Calculated properties

Within DFT (PBEsol), Zr3N2O3 [#63] (ε = +1% along [001], all other strain components zero) is found to have a mean distance to the nearest neighbour of 2.100 Å, a shortest distance from Zr to its first shell of neighbours of 2.079 Å and a longest distance from Zr to its first shell of neighbours of 2.329 Å.

Within DFT-LDA, fluorite-type CoSi2 is found to have an elastic constant C44 of 96.39 GPa, a Poisson's ratio (Hill average) of 0.333, a longitudinal speed of sound in a polycrystal of 7.659 km/s, a transverse speed of sound in a polycrystal of 3.834 km/s and an elastic Debye temperature of 554.5 K. As measured, it has a C44 of 84 GPa (single crystal, 298 K, ultrasonic) and a Debye temperature of 520 K (calorimetric, low-temperature specific heat).